DFT results

tungsten disilicide (#139), substrate-free layer, 1.14 nm thick, parallel to the (110) plane, 5 atomic layers, with 5.6 O atoms/nm² adsorbed in an ordered layer on the top face by r²SCAN (remark: not checked against measurements) => oxygen adsorption energy ΔE_ads per adatom (referenced to ½ O2, negative if favorable, without zero-point correction) -3.19 eV